DFT results

crystal, system, method, remark, log10(R_Ru(0001)/R_SiOCH) for uptake at 150 °C, log10(R_Ru(0001)/R_SiOCH) for uptake at 250 °C, log10(R_Ru(0001)/R_SiOCH) for uptake at 350 °C
"bare Ru(0001) versus methylated amorphous SiO₂ (a model of SiOCH), with 2.8 Si-CH₃ and 1.4 OH per nm²", "initial uptake of bis(ethylcyclopentadienyl)ruthenium after the inhibitor hexamethyldisilazane (100 Pa; a full layer wherever it stays), precursor pressure of 10 Pa", transition-state theory on rev-vdW-DF2//r2SCAN+rVV10 (no better than guessing on published processes), "this method missed its lab check on sticking probabilities; first steps on ideal surfaces, not a film's selectivity; one patch of a glass that a learned potential made; the slab may have a lower form; this approach missed its lab check on selectivity; uptake on Ru(0001) is rough", 21.5, 16.2, 12.8